Calculated properties

HSE06 run on alpha-quartz SiO₂, F_O–P_Si center, charge +1, spin 1/2, about C1 symmetry, nucleus: P with 3 O at 1.53 to 1.55 Å, part of the defect and with the most spin (remark: this charge is never the stable one; the isotropic part lacks core polarization) finished: isotropic ³¹P hyperfine coupling a = 2896 MHz, axial ³¹P hyperfine coupling b (A∥ = a + 2b) = 184 MHz
r2SCAN+rVV10 run on amorphous HfO2 with 6.7 OH per nm², reaction EtI → I* + C2H5* (EtI = iodoethane), 1.19 nm² cell (remark: this method missed its lab check on barriers; one patch of a glass that a learned potential made) finished: activation barrier (from the adsorbed state) = 1.06 eV, transition-state energy (relative to the separated reactants) = 0.23 eV
r2SCAN+rVV10//rev-vdW-DF2 run on splitting of surface-bound SiH₂SiH₂ into 2 surface-bound SiH₂ fragments on silicon-terminated TaSi₂(101̄2) (remark: the same calculation in rev-vdW-DF2 missed its lab check; an adsorbate has partly split) finished: activation barrier from the adsorbed reactant = 0.20 eV
r2SCAN run on Cu interstitial in a-Si₂N₂O, charge q = +2, EF − E_VBM = Eg/2, mean of the per-cell minimum-energy sites (remark: not checked against measurements; a learned potential made the glass; the guest binds to a flaw of the glass in some cells; the glass settled further in some cells) finished: solution energy (against bulk Cu) = 4.14 eV, solution energy (against a free Cu atom) = 0.24 eV